{"formula": "orthorhombic B4PAsSb2", "sg": "Pmm2", "xc": "HSE06", "distance from phosphorus to the furthest atom in its first coordination sphere [angstrom]": 2.050}
{"formula": "tetragonal Cu3In", "sg": "I4/mmm", "xc": "PBEsol", "D(E) averaged from about 0.2 eV below to about 0.2 eV above E_F [states/eV per atom]": 0.285, "Fermi velocity averaged over the Fermi surface [10⁵ m/s]": 12.10}
{"formula": "orthorhombic MnFe2Ga3", "sg": "Cmmm", "xc": "PBEsol+DMFT", "computed band gap E_g [eV]": 0.00}
{"formula": "cubic PdSnSb", "sg": "F-43m", "xc": "PBEsol+DMFT", "maximum dynamically screened moment of a d shell in the paramagnetic state [Bohr magnetons]": 0.018, "largest equal-time local magnetic moment of any d shell [Bohr magnetons]": 0.720, "quasiparticle mass renormalization": 1.007}